Calculated properties

PW6B95-D3(BJ)//ωB97X-D3(BJ) run on the gas-phase ligand exchange B(CH3)3 + Zn(C2H5)2 → B(CH2CH3)(CH3)2 + Zn(C2H5)(CH3) (remark: not checked against measurements) finished: reaction enthalpy ΔHr (298 K) = -12.2 kJ mol⁻¹
RPBE ΔSCF on r²SCAN+rVV10 geometries run on Mo(110) with half a monolayer of O adsorbed at three-fold hollows in a (2×1) pattern, C atom (in C3H9Si; bonded to 3 H and Si; one of 3 alike) of reacted SiMe3(OMe) (split into C3H9Si (on O) and CH3O (on Mo)), adsorption density 0.89 nm⁻² (remark: not checked against measurements; other products may be lower) finished: core-level C 1s binding-energy shift (relative to C bonded to 3 H and Si in gaseous SiMe3(OMe), after adding the adsorbate-free surface's work function) = -0.61 eV